First-principles data

With RPBE//rev-vdW-DF2, we obtain for C2H5/Cu(111) (slab area 0.9 × 10⁻¹⁴ cm² per cell) a mean energy of formation per adsorbate from CH4(g) and H2(g) at 1.1 per nm² of 2.37 eV, a mean energy of formation per adsorbate from CH4(g) and H2(g) at 2.2 per nm² of 2.37 eV, a mean energy of formation per adsorbate from CH4(g) and H2(g) at 3.3 per nm² of 2.40 eV, a mean energy of formation per adsorbate from CH4(g) and H2(g) at 4.4 per nm² of 2.41 eV, a mean energy of formation per adsorbate from CH4(g) and H2(g) at 5.5 per nm² of 2.55 eV and a mean energy of formation per adsorbate from CH4(g) and H2(g) at 6.7 per nm² of 2.67 eV.

With r2SCAN+rVV10//rev-vdW-DF2, we obtain for the CHC adlayer on the Si-terminated CoSi2(111) surface (slab area 1.12 × 10⁻¹⁴ cm² per cell) (remark: not checked against measurements) a mean energy of formation per adsorbate from CH4(g) and H2(g) at 8.1 per nm² of 3.83 eV.